Within LAK ΔSCF on r2SCAN geometries, a Zn atom (neighbours O at 1.92, 1.96 and 1.98 Å; H at 1.62 Å; nearest metal Zn at 2.74 Å; 1.62 Å from the defect) at interstitial H (charge -1; as H on metal; nearest metals Zn at 1.6 Å, Zn at 1.7 Å, Ga at 3.7 Å, In at 3.8 Å and Zn at 3.9 Å) in low-density a-InGaZnO4 (ρ = 4.75 g/cm³) (remark: not checked against measurements; a learned potential made the glass; usually not the lowest form at this charge; includes a lasting rearrangement of the glass; without the cell's charged background, about 0.2 eV higher per unit of positive charge) is found to have a Zn 2p BE shift vs. mean Zn BE of the defect-free film of -0.28 eV.